Computed values

W2SSe3 (space group P3m1), Mo substituting for W (site 4 of 4), 1 in 12; hybrid DFT (HSE06) (remark: doubtful: it includes the strain energy of another functional's geometry); ΔE_sub -0.40 eV
tavorite FeLiSO4F, Nb replacing S (Nb(S)), 1 in 4; DFT (r2SCAN); ΔE_sub -4.29 eV